First-principles data

alpha-NaAlO2 (space group R-3m), at 600 K by r2SCAN => upper cut-off frequency enclosing 50% of the integrated spectral thermal conductivity κ(ω) for 100 nm grains 234 cm-1, upper cut-off frequency enclosing 90% of the integrated spectral thermal conductivity κ(ω) for 100 nm grains 486 cm-1
Eu2TiO5 (space group No. 62), T = 300 K by r2SCAN => upper cut-off frequency enclosing 50% of the integrated spectral thermal conductivity κ(ω) for 100 nm grains 75 cm-1, upper cut-off frequency enclosing 90% of the integrated spectral thermal conductivity κ(ω) for 100 nm grains 256 cm-1
BaEr2Se4 (space group Pnma), at 600 K by r2SCAN+rVV10 => upper cut-off frequency enclosing 50% of the integrated spectral thermal conductivity κ(ω) for 100 nm grains 45 cm-1, upper cut-off frequency enclosing 90% of the integrated spectral thermal conductivity κ(ω) for 100 nm grains 98 cm-1
lanthanum yttrium sulfide (space group No. 62), T = 600 K by r2SCAN => upper cut-off frequency enclosing 50% of the integrated spectral thermal conductivity κ(ω) for 100 nm grains 63 cm-1, upper cut-off frequency enclosing 90% of the integrated spectral thermal conductivity κ(ω) for 100 nm grains 152 cm-1
CaPtIrO6 (space group No. 163), T = 300 K by r2SCAN => upper cut-off frequency enclosing 50% of the integrated spectral thermal conductivity κ(ω) for 100 nm grains 97 cm-1, upper cut-off frequency enclosing 90% of the integrated spectral thermal conductivity κ(ω) for 100 nm grains 178 cm-1
yttrium calcium oxyborate (space group No. 8), T = 300 K by r2SCAN => upper cut-off frequency enclosing 50% of the integrated spectral thermal conductivity κ(ω) for 100 nm grains 104 cm-1, upper cut-off frequency enclosing 90% of the integrated spectral thermal conductivity κ(ω) for 100 nm grains 291 cm-1
TiAs2O7 (space group C2/c), at 300 K by r2SCAN => upper cut-off frequency enclosing 50% of the integrated spectral thermal conductivity κ(ω) for 100 nm grains 84 cm-1, upper cut-off frequency enclosing 90% of the integrated spectral thermal conductivity κ(ω) for 100 nm grains 263 cm-1
GaCrS3 (space group C2/c), at 600 K by r2SCAN => upper cut-off frequency enclosing 50% of the integrated spectral thermal conductivity κ(ω) for 100 nm grains 56 cm-1, upper cut-off frequency enclosing 90% of the integrated spectral thermal conductivity κ(ω) for 100 nm grains 158 cm-1
Al4C2SeS (space group No. 82), T = 300 K by r2SCAN => upper cut-off frequency enclosing 50% of the integrated spectral thermal conductivity κ(ω) for 100 nm grains 122 cm-1, upper cut-off frequency enclosing 90% of the integrated spectral thermal conductivity κ(ω) for 100 nm grains 275 cm-1
Ca6ZrO8 (space group Fm-3m), at 300 K by r2SCAN => upper cut-off frequency enclosing 50% of the integrated spectral thermal conductivity κ(ω) for 100 nm grains 100 cm-1, upper cut-off frequency enclosing 90% of the integrated spectral thermal conductivity κ(ω) for 100 nm grains 255 cm-1
Zn2Ni3O8 (space group No. 186), T = 300 K by r2SCAN+U => upper cut-off frequency enclosing 50% of the integrated spectral thermal conductivity κ(ω) for 100 nm grains 92 cm-1, upper cut-off frequency enclosing 90% of the integrated spectral thermal conductivity κ(ω) for 100 nm grains 328 cm-1
MoSeS (space group P-3m1), at 300 K by r2SCAN+rVV10 => upper cut-off frequency enclosing 50% of the integrated spectral thermal conductivity κ(ω) for 100 nm grains 97 cm-1, upper cut-off frequency enclosing 90% of the integrated spectral thermal conductivity κ(ω) for 100 nm grains 156 cm-1
AgSc(SeO4)2 (space group C2/m), at 300 K by r2SCAN => upper cut-off frequency enclosing 50% of the integrated spectral thermal conductivity κ(ω) for 100 nm grains 99 cm-1, upper cut-off frequency enclosing 90% of the integrated spectral thermal conductivity κ(ω) for 100 nm grains 377 cm-1
monoclinic CaSi2O5, T = 300 K by r2SCAN => upper cut-off frequency enclosing 50% of the integrated spectral thermal conductivity κ(ω) for 100 nm grains 142 cm-1, upper cut-off frequency enclosing 90% of the integrated spectral thermal conductivity κ(ω) for 100 nm grains 411 cm-1
barium metasilicate (space group No. 15), T = 300 K by r2SCAN => upper cut-off frequency enclosing 50% of the integrated spectral thermal conductivity κ(ω) for 100 nm grains 52 cm-1, upper cut-off frequency enclosing 90% of the integrated spectral thermal conductivity κ(ω) for 100 nm grains 151 cm-1
Tm2O2(CN2) (space group P-3m1), at 300 K by r2SCAN => upper cut-off frequency enclosing 50% of the integrated spectral thermal conductivity κ(ω) for 100 nm grains 91 cm-1, upper cut-off frequency enclosing 90% of the integrated spectral thermal conductivity κ(ω) for 100 nm grains 189 cm-1
Cu2MnSiS4 (space group Pmn21), at 300 K by r2SCAN => upper cut-off frequency enclosing 50% of the integrated spectral thermal conductivity κ(ω) for 100 nm grains 49 cm-1, upper cut-off frequency enclosing 90% of the integrated spectral thermal conductivity κ(ω) for 100 nm grains 86 cm-1
Li2SeO4 (space group R-3), at 600 K by r2SCAN => upper cut-off frequency enclosing 50% of the integrated spectral thermal conductivity κ(ω) for 100 nm grains 49 cm-1, upper cut-off frequency enclosing 90% of the integrated spectral thermal conductivity κ(ω) for 100 nm grains 160 cm-1
Cu6TaNbTe8 (space group No. 115), T = 300 K by r2SCAN+rVV10 => upper cut-off frequency enclosing 50% of the integrated spectral thermal conductivity κ(ω) for 100 nm grains 40 cm-1, upper cut-off frequency enclosing 90% of the integrated spectral thermal conductivity κ(ω) for 100 nm grains 83 cm-1
Y4TeSe5 (space group No. 12), T = 600 K by r2SCAN+rVV10 => upper cut-off frequency enclosing 50% of the integrated spectral thermal conductivity κ(ω) for 100 nm grains 55 cm-1, upper cut-off frequency enclosing 90% of the integrated spectral thermal conductivity κ(ω) for 100 nm grains 136 cm-1
CdGa4As4Se (space group R3m), at 300 K by r2SCAN => upper cut-off frequency enclosing 50% of the integrated spectral thermal conductivity κ(ω) for 100 nm grains 78 cm-1, upper cut-off frequency enclosing 90% of the integrated spectral thermal conductivity κ(ω) for 100 nm grains 147 cm-1
AgAuGa2O4 (space group P-6m2), at 600 K by r2SCAN => upper cut-off frequency enclosing 50% of the integrated spectral thermal conductivity κ(ω) for 100 nm grains 105 cm-1, upper cut-off frequency enclosing 90% of the integrated spectral thermal conductivity κ(ω) for 100 nm grains 287 cm-1
ZrIrBi (space group No. 216), T = 300 K by r2SCAN => upper cut-off frequency enclosing 50% of the integrated spectral thermal conductivity κ(ω) for 100 nm grains 70 cm-1, upper cut-off frequency enclosing 90% of the integrated spectral thermal conductivity κ(ω) for 100 nm grains 132 cm-1
GaGeSe3 (space group No. 162), T = 300 K by r2SCAN+rVV10 => upper cut-off frequency enclosing 50% of the integrated spectral thermal conductivity κ(ω) for 100 nm grains 45 cm-1, upper cut-off frequency enclosing 90% of the integrated spectral thermal conductivity κ(ω) for 100 nm grains 96 cm-1
pyrochlore Tl2Mn2O7, T = 600 K by r2SCAN+U => upper cut-off frequency enclosing 50% of the integrated spectral thermal conductivity κ(ω) for 100 nm grains 92 cm-1, upper cut-off frequency enclosing 90% of the integrated spectral thermal conductivity κ(ω) for 100 nm grains 475 cm-1
TlErP2Se6 (space group P21), at 600 K by r2SCAN+rVV10 => upper cut-off frequency enclosing 50% of the integrated spectral thermal conductivity κ(ω) for 100 nm grains 22 cm-1, upper cut-off frequency enclosing 90% of the integrated spectral thermal conductivity κ(ω) for 100 nm grains 60 cm-1
InIrO4 (space group P21/c), at 600 K by r2SCAN => upper cut-off frequency enclosing 50% of the integrated spectral thermal conductivity κ(ω) for 100 nm grains 94 cm-1, upper cut-off frequency enclosing 90% of the integrated spectral thermal conductivity κ(ω) for 100 nm grains 239 cm-1
Sr6GaRu2O12 (space group No. 12), T = 300 K by r2SCAN => upper cut-off frequency enclosing 50% of the integrated spectral thermal conductivity κ(ω) for 100 nm grains 71 cm-1, upper cut-off frequency enclosing 90% of the integrated spectral thermal conductivity κ(ω) for 100 nm grains 227 cm-1
Cu2MnGeSe4 (space group No. 31), T = 300 K by r2SCAN => upper cut-off frequency enclosing 50% of the integrated spectral thermal conductivity κ(ω) for 100 nm grains 39 cm-1, upper cut-off frequency enclosing 90% of the integrated spectral thermal conductivity κ(ω) for 100 nm grains 102 cm-1
Al3BC3 (space group P63cm), at 600 K by r2SCAN => upper cut-off frequency enclosing 50% of the integrated spectral thermal conductivity κ(ω) for 100 nm grains 135 cm-1, upper cut-off frequency enclosing 90% of the integrated spectral thermal conductivity κ(ω) for 100 nm grains 341 cm-1
MgZnO2 (space group R-3m), at 600 K by r2SCAN => upper cut-off frequency enclosing 50% of the integrated spectral thermal conductivity κ(ω) for 100 nm grains 168 cm-1, upper cut-off frequency enclosing 90% of the integrated spectral thermal conductivity κ(ω) for 100 nm grains 397 cm-1
AlSbO3 (space group No. 148), T = 600 K by r2SCAN+rVV10 => upper cut-off frequency enclosing 50% of the integrated spectral thermal conductivity κ(ω) for 100 nm grains 80 cm-1, upper cut-off frequency enclosing 90% of the integrated spectral thermal conductivity κ(ω) for 100 nm grains 329 cm-1